With r²SCAN+rVV10, we obtain for an Ag substitutional on Cu (Ag_{Cu}) in orthorhombic NaCuZrS3 (Cmcm, orthorhombic) (1 in 6) (remark: doubtful: it includes the strain energy of another functional's geometry) an energy of substitution of 1.03 eV.
Calculations on a Si substitutional on Al (Si_{Al}) (site 1 of 3) in orthorhombic Sr2MgAu3Al4 (C222, orthorhombic) (1 in 12) with HSE06 yield a D(E) averaged from about 0.4 eV below to about 0.4 eV above EF of 0.397 states/eV per atom.
With HSEsol, we obtain for the (100) face of monoclinic Sr2In2O5 (C2/m, monoclinic) (14.4 Å film) an ionization potential (IP) of 4.73 eV.
Calculations on the (110) face of zircon-type holmium orthovanadate (10.0 Å film) with HSE06 yield a magnetic moment of 0.67 μ_B/atom.